DFT results

| crystal | symmetry | case | method | remark | result |
|---|---|---|---|---|---|
| Fe₆Ge₂P | P6̄2m, no. 189 | - | r²SCAN | - | formation energy from the elements -0.11 eV atom⁻¹ |
| La₄Be₂Al₂O₁₁(100) surface | C2, no. 5 | - | r²SCAN | - | specific surface energy 1.21 J/m2 |
| Zn2TaN3 | Cmc21 | neutral Ta vacancy | r²SCAN | - | change in net magnetic moment per vacancy 1 μB |
| FeCu₂Al₂(001) surface | I4/mmm, no. 139 | slab: large | r²SCAN | - | r2SCAN-calculated hydrogen adsorption energy ΔE_H -0.26 eV; CH₃ adsorption energy (r2SCAN) 0.15 eV; E_ads(H) − E_ads(CH₃) (r²SCAN) -0.41 eV |
| RaB₂O₄ | R3̄c, no. 167 | - | r²SCAN+rVV10 | - | crystallographic density Dx 4.98 g/cm^3; formation energy ΔEcp relative to the most competing phases 24 meV/atom; crystal binding energy relative to isolated atoms 6.55 eV atom⁻¹ |
| Nb₁₁VB₂₃H(114̄) surface | P1, no. 1 | - | r²SCAN | - | specific surface energy 2.00 J/m2 |
| HfTi7N8 | Fm-3m | (100) surface | r²SCAN | - | OH adsorption energy (r2SCAN) -1.84 eV |
| BaZn3O4 | R-3m | - | r²SCAN+rVV10 | - | mean atomic volume 15.2 Å³/atom |
| Ni6GeP2 | P-62c | - | r²SCAN | - | formation energy from the elements -0.43 eV atom⁻¹ |
| Ni₂IrGa₃(110) surface | Cmmm, no. 65 | nonmagnetic calculation | r²SCAN | - | specific surface energy 1.62 J/m2 |
| Ti₁₀O₁₉ | P1̄, no. 2 | - | r²SCAN | - | maximum local moment m_max 0.31 μB; magnetization 0.02 T; absolute value of the spin polarization at EF 14 %; magnetic energy difference ΔE = E_other − EFM (lowest-energy other order) 36 meV per magnetic atom |
| (As₂H₄)(H₂S)₆(As₄S₄)₄ | P1̄, no. 2 | - | r²SCAN+rVV10 | - | magnetization M 0.00 μB per atom |
| Pd₆Sn₅ | C2/c, no. 15 | - | r²SCAN | - | magnetization M 0.00 μB per atom |
| FeGa₃O₆ | Ia3̄, no. 206 | - | r²SCAN+U | - | crystallographic density Dx 5.94 g/cm^3; formation energy ΔEcp relative to the most competing phases 52 meV/atom |
| Ba₇Sr₁₆Fe₁₆SnN₃₂ | P1, no. 1 | - | r²SCAN | - | calculated bandgap 0.51 eV |
| CsV₆Sb₆ | C2/m, no. 12 | - | r²SCAN+rVV10 | - | maximum local moment m_max 1.14 μB; magnetization 0.00 T; absolute value of the spin polarization at EF 0.00 %; magnetic energy difference ΔE = E_other − EFM (lowest-energy other order) -7 meV per magnetic atom |
| CsBa6HfRu4O18 | R3m | - | r²SCAN+rVV10 | - | equilibrium crystal shape (ECS) elongation 1; percentage area of the main crystallographic form in the equilibrium habit 58 %; relative area of the {0001} form in the equilibrium morphology 58 % |
| NiFe₂Si₂O₈ | P2₁/c, no. 14 | - | r²SCAN+U | - | modulus of rigidity 73 GPa; elastic modulus 185 GPa |
| AlIr₂O₆(103) surface | P4₂/mnm, no. 136 | - | r²SCAN | - | specific surface energy 2.04 J/m2 |
| BaLa₂GeSe₂(101̄1) surface | P3̄m1, no. 164 | - | r²SCAN+rVV10 | - | specific surface energy 0.84 J/m2 |
| AgCu₂AsS₄ | I4̄, no. 82 | - | HSE06+D3 | - | magnetization M 0.00 μB per atom |
| MgB₂C(001) surface | Cmcm, no. 63 | - | r²SCAN | - | vacuum work function 2.99 eV |
| Bi₂MoO₆(140) surface | Aea2, no. 41 | - | r²SCAN | perhaps lowered by a distortion | specific surface energy 0.53 J/m2 |
| Sr4As2O | I4/mmm | - | r²SCAN+rVV10 | - | mean atomic volume 27.1 Å³/atom |